DFT results

When ordered PbS0.5Se0.5 in P3m1 is calculated with PET-OMAD-S (machine-learned potential) (remark: without LO-TO splitting), the highest Γ-point phonon frequency is 162 1/cm.